Simulation summary

Calculations on Si-site Cu in SiC2N4 (space group Pn-3m) (1 out of 4) with DFT-LDA yield a net spin moment of the cell of 2.909 μB and a largest spin moment on one atom of 0.663 μB.
Calculations on Ni-site Mg in NiCaN (space group P42/mmc) (1 out of 8) with r2SCAN+rVV10 (remark: doubtful) yield a net spin moment of the cell of 2.82 μB.
Calculations on Ge-site Re in cristobalite-like GeSe2 (space group I-42d) (1 out of 10) with DFT-LDA yield a net spin moment of the cell of 0.967 μB and a largest spin moment on one atom of 0.458 μB.
With r2SCAN+D3(BJ)-ATM, we obtain for Si-site Au (site 2 of 2) in alpha-Si3N4 (1 out of 12) a net spin moment of the cell of 1 μB and a largest spin moment on one atom of 0.441 μB.
With r2SCAN meta-GGA, we obtain for S-site P (site 3 of 3) in Zn3CdS3Te (space group Cm) (1 out of 12) (remark: doubtful) a net spin moment of the cell of 0.126 μB and a largest spin moment on one atom of 0.071 μB.
With r2SCAN meta-GGA, we obtain for Ti-site Nb in TiHf2GeO8 (space group Pmmm) (1 out of 4) (remark: doubtful: the moment doesn't fit the electron count, so bands are partly filled on this k-mesh) a net spin moment of the cell of 0.865 μB and a largest spin moment on one atom of 0.254 μB.
With GGA-PBEsol, we obtain for Co substituting for Cr in Na2ScCrSe4 (space group P2/m) (1 in 4) a net spin moment of the cell of 9 μB and a largest spin moment on one atom of 2.921 μB.
Calculations on the neutral N self-interstitial in ScYN2 (space group R3m) (simulation box of 48 atoms) with r2SCANh yield a net spin moment of the cell of 1 μB and a largest spin moment on one atom of 0.238 μB.
With HISS, we obtain for a neutral P vacancy (next to 1 Ga and 3 In) in In2Ga4P3Sb3 (space group P3m1) (48-atom cell) (remark: doubtful) a net spin moment of the cell of 0.000 μB and a largest spin moment on one atom of 0.022 μB.
With r2SCAN meta-GGA, we obtain for O-site As (4-fold site) in hexagonal Y2O3 (space group P-3m1) (5.56% As doping) a net spin moment of the cell of 1 μB and a largest spin moment on one atom of 0.418 μB.
With r2SCAN+D3(BJ), we obtain for Al-site Zn (4-fold site) in Al2CaSiO6 (space group Cc) (1 out of 8) a net spin moment of the cell of 1 μB and a largest spin moment on one atom of 0.607 μB.
Calculations on In-site Na in hexagonal GaInO3 (1 out of 6) with r2SCAN meta-GGA yield a net spin moment of the cell of 2 μB and a largest spin moment on one atom of 0.231 μB.
Calculations on the neutral K self-interstitial in TiKPSe5 (space group P-1) (simulation box of 32 atoms) with WC yield a net spin moment of the cell of 1 μB and a largest spin moment on one atom of 0.433 μB.
Calculations on a neutral Ca vacancy in CaZnSi2N4 (space group I-4) (40-atom cell) with GGA-PBEsol yield a net spin moment of the cell of 2 μB and a largest spin moment on one atom of 0.180 μB.
With DFT-LDA, we obtain for Ti-site Fe in 1T-TiS2 (space group P-3m1) (1 out of 9) (remark: doubtful: the moment doesn't fit the electron count, so bands are partly filled on this k-mesh) a net spin moment of the cell of 1.673 μB and a largest spin moment on one atom of 1.566 μB.
Calculations on As-site Te in Mn2BaPAs (space group I4mm) (1 out of 5) with HSEsol yield a net spin moment of the cell of 48.28 μB and a largest spin moment on one atom of 4.373 μB.